When Rh(111) + 12.1 H/nm² (adsorbed on the bare surface) (0.75 nm² cell) is calculated with r2SCAN+rVV10 (remark: from a provisional projection; its electronic state is in doubt; r2SCAN+rVV10's magnetism here may be an artefact), the mean ICOHP of the intact back bonds to Rh before the modification (surface Rh bonded to 2 H of the added atoms) is -1.27 eV and the mean ICOHP of the intact back bonds to Rh after the modification (surface Rh bonded to 2 H of the added atoms) is -1.15 eV.